Calculated properties

When ZnSiN2 (space group I-42d) is calculated with QSGW, the computed band gap is 5.42 eV.
When Mo$_2$Ge (space group P$\bar{3}$m1) is calculated with PBEsol, the computed band gap is 0.00 eV.
We ran vdW-DF3-opt1 on ordered Hf$_{0.5}$Zr$_{0.5}$SeTe (space group P$\bar{3}$m1) (-1% biaxial strain parallel to (0001)) and found that its computed band gap is 0.00 eV.
When Mn$_2$AlPb (space group I4mm) is calculated with HSE06, the computed band gap is 0.00 eV.
We ran RS-DDH on Zr$_2$Co$_2$BiSb (space group P$\bar{4}$m2) (superlattice with a 2 + 2 repeat) and found that its computed band gap is 1.32 eV.
We ran LDA on ordered Cd$_{0.375}$Zn$_{0.625}$O (space group P3m1) and found that its computed band gap is 0.00 eV.
We ran PBEsol on Zr$_4$AlN$_3$ (space group Pm$\bar{3}$m) and found that its computed band gap is 0.00 eV.
When RhAl$_5$ (space group I4/mcm) is calculated with HSE06, the computed band gap is 0.00 eV.
Experiment gives unstrained LaNiO3 (phase not stated) a band gap of 0 eV (metallic, no gap). When LaNiO3 (space group Imma) (+2.25% shear strain between [010] and [001]) is calculated with AM05, the computed band gap is 0.00 eV.
Measurements on FePd3 (Pm-3m) find a band gap of 0 eV (a metal, no gap). We ran HSE06 on L12 FePd3 (space group Pm-3m) and found that its computed band gap is 0.00 eV.
We ran HSE06 on ZrIr$_2$Fe (space group P4/mmm) (remark: doubtful: the cell isn't fully relaxed) and found that its computed band gap is 0.00 eV.
We ran PBEsol on ZrSc (space group Pmma) (superlattice with a 1 + 1 repeat) and found that its computed band gap is 0.00 eV.
We ran HISS+SOC on Co$_2$Sn$_3$Pb (space group Fmm2) (pressure: 4 GPa) and found that its computed band gap is 0.00 eV.
We ran HSE06 on BaSrMgWO$_6$ (space group F$\bar{4}$3m) (pressure: 2.5 GPa) and found that its computed band gap is 4.38 eV.
We ran r2SCAN+D3(BJ) on Pt$_4$Ag (space group I4/m) (lattice fixed to that of Pt$_4$Cu) and found that its computed band gap is 0.00 eV.
When PdCuSbO (space group P4/nmm) is calculated with HSE06, the computed band gap is 0.00 eV.